Calculated properties

Cr2Mo3O12 (R-3)
functional: r²SCAN+U
O₂ evolution overvoltage: 0.47 V
ΔG_O* − ΔG_OH*: 1.17 eV
OH adsorption free energy: 1.13 eV
absolute deviation of the OH* → O* reaction free energy from 1.6 eV: 0.43 eV

monoclinic V$_{2}$Co$_{2}$O$_{7}$ (No. 14), face: (0 1 0)
functional: r²SCAN+U
O₂ evolution overvoltage: 0.75 V
ΔG_O* − ΔG_OH*: 1.98 eV
OH adsorption free energy: 1.86 eV

CoMnSiO4 (Pnma)
functional: r²SCAN+U
O₂ evolution overvoltage: 0.67 V
ΔG_O* − ΔG_OH*: 1.90 eV
OH adsorption free energy: 0.40 eV
absolute deviation of the OH* → O* reaction free energy from 1.6 eV: 0.30 eV

double perovskite IrCaSr$_{2}$O$_{6}$
functional: r2SCAN
O₂ evolution overvoltage: 0.48 V
ΔG_O* − ΔG_OH*: 1.67 eV
OH adsorption free energy: -0.06 eV
absolute deviation of the OH* → O* reaction free energy from 1.6 eV: 0.07 eV

double perovskite WCoBa$_{2}$O$_{6}$
functional: r²SCAN+U
O₂ evolution overvoltage: 0.52 V
ΔG_O* − ΔG_OH*: 1.66 eV
OH adsorption free energy: 0.13 eV
absolute deviation of the OH* → O* reaction free energy from 1.6 eV: 0.06 eV

tetragonal WNiSr$_{2}$O$_{6}$ (No. 87)
functional: r2SCAN
O₂ evolution overvoltage: 0.89 V
ΔG_O* − ΔG_OH*: 2.12 eV
OH adsorption free energy: 0.40 eV
absolute deviation of the OH* → O* reaction free energy from 1.6 eV: 0.52 eV

Ge7V3O20 (Cmmm), u: V 2
functional: r²SCAN+U with 2 eV on V
O₂ evolution overvoltage: 0.55 V
ΔG_O* − ΔG_OH*: 1.78 eV
OH adsorption free energy: 0.63 eV

orthorhombic Cr$_{2}$NiO$_{4}$ (No. 74)
functional: r²SCAN+U
O₂ evolution overvoltage: 0.78 V
ΔG_O* − ΔG_OH*: 2.01 eV
OH adsorption free energy: 0.63 eV